Computed values

## Ca1 F2 K1 N1 Sr1 in P3m1, trigonal
an optimally tuned hybrid (PBE-based) results
optimally tuned α_SR: 18.0 %
spatial spread of the Wannier orbital on which the hybrid functional is tuned: 2.29 Å²

## Cu1 La1 Te2 in P21/c, monoclinic
an optimally tuned hybrid (PBE-based) results
optimally tuned α_SR: 29.1 %
spatial spread of the Wannier orbital on which the hybrid functional is tuned: 3.70 Å²

## Al3 Cu5 In2 O10 in C2/m, monoclinic
an optimally tuned hybrid (PBE-based) results
optimally tuned α_SR: 26.6 %
spatial spread of the Wannier orbital on which the hybrid functional is tuned: 0.99 Å²

## ScWN3 in R3c
an optimally tuned hybrid (PBE-based) results
optimally tuned α_SR: 12.9 %
spatial spread of the Wannier orbital on which the hybrid functional is tuned: 1.98 Å²

## Al3 Cu4 Mg8 Se16 Tl1 in P-4m2, tetragonal
an optimally tuned hybrid (PBE-based) results
optimally tuned α_SR: 30.1 %
spatial spread of the Wannier orbital on which the hybrid functional is tuned: 0.65 Å²

## AcWO4Cl in C2/m
an optimally tuned hybrid (PBE-based) results
optimally tuned α_SR: 49.4 %
spatial spread of the Wannier orbital on which the hybrid functional is tuned: 1.42 Å²

## Ca2 Sn1 Sr1 Te4 in I4/mmm, tetragonal
an optimally tuned hybrid (PBE-based) results
optimally tuned α_SR: 29.5 %
spatial spread of the Wannier orbital on which the hybrid functional is tuned: 7.03 Å²

## Lu2Zr5O13 in I-4m2
an optimally tuned hybrid (PBE-based) results
optimally tuned α_SR: 28.1 %
spatial spread of the Wannier orbital on which the hybrid functional is tuned: 1.16 Å²

## As1 Cd1 Cs1 in P4/nmm, tetragonal
an optimally tuned hybrid (PBE-based) results
optimally tuned α_SR: 21.3 %
spatial spread of the Wannier orbital on which the hybrid functional is tuned: 4.64 Å²

## Sc1 Se2 Si1 Te1 in P-1, triclinic
an optimally tuned hybrid (PBE-based) results
optimally tuned α_SR: 32.0 %
spatial spread of the Wannier orbital on which the hybrid functional is tuned: 3.23 Å²

## Bi2 Cs1 Cu1 Se4 in Cmc21, orthorhombic
an optimally tuned hybrid (PBE-based) results
optimally tuned α_SR: 29.7 %
spatial spread of the Wannier orbital on which the hybrid functional is tuned: 2.63 Å²

## Li4Cu2AsP in Pmn21
an optimally tuned hybrid (PBE-based) results
optimally tuned α_SR: 29.9 %
spatial spread of the Wannier orbital on which the hybrid functional is tuned: 3.21 Å²

## Hf2 Li1 Mg2 N6 Ta1 in Fddd, orthorhombic
an optimally tuned hybrid (PBE-based) results
optimally tuned α_SR: 18.2 %
spatial spread of the Wannier orbital on which the hybrid functional is tuned: 1.88 Å²

## Cd1 Na1 P1 in Pnma, orthorhombic
an optimally tuned hybrid (PBE-based) results
optimally tuned α_SR: 19.5 %
spatial spread of the Wannier orbital on which the hybrid functional is tuned: 3.88 Å²

## chalcopyrite CdSiAs2 in I-42d, tetragonal
an optimally tuned hybrid (PBE-based) results
optimally tuned α_SR: 25.6 %
spatial spread of the Wannier orbital on which the hybrid functional is tuned: 3.41 Å²

## CaCdO2 in Fd-3m
an optimally tuned hybrid (PBE-based) results
optimally tuned α_SR: 22.9 %
spatial spread of the Wannier orbital on which the hybrid functional is tuned: 1.56 Å²

## 15R-ZnS in R3m, rhombohedral
an optimally tuned hybrid (PBE-based) results
optimally tuned α_SR: 33.0 %
spatial spread of the Wannier orbital on which the hybrid functional is tuned: 2.04 Å²

## TiSn2O6 in P42/mnm
an optimally tuned hybrid (PBE-based) results
optimally tuned α_SR: 23.8 %
spatial spread of the Wannier orbital on which the hybrid functional is tuned: 0.94 Å²

## Cu2 Pa1 Rb1 S4 in Cmcm, orthorhombic
an optimally tuned hybrid (PBE-based) results
optimally tuned α_SR: 23.9 %
spatial spread of the Wannier orbital on which the hybrid functional is tuned: 0.67 Å²

## Ba2 O8 Ti3 in Pmmn, orthorhombic
an optimally tuned hybrid (PBE-based) results
optimally tuned α_SR: 23.4 %
spatial spread of the Wannier orbital on which the hybrid functional is tuned: 1.38 Å²

## Cu2HgO4 in I41/a
an optimally tuned hybrid (PBE-based) results
optimally tuned α_SR: 12.1 %
spatial spread of the Wannier orbital on which the hybrid functional is tuned: 1.22 Å²

## H1 Rb1 Te1 Zn1 in P21/m, monoclinic
an optimally tuned hybrid (PBE-based) results
optimally tuned α_SR: 34.9 %
spatial spread of the Wannier orbital on which the hybrid functional is tuned: 3.33 Å²

## Na2Mo2O7 in C2/m
an optimally tuned hybrid (PBE-based) results
optimally tuned α_SR: 23.4 %
spatial spread of the Wannier orbital on which the hybrid functional is tuned: 1.02 Å²

## Ca6 Hf1 O8 in Fm-3m, cubic
an optimally tuned hybrid (PBE-based) results
optimally tuned α_SR: 29.9 %
spatial spread of the Wannier orbital on which the hybrid functional is tuned: 1.13 Å²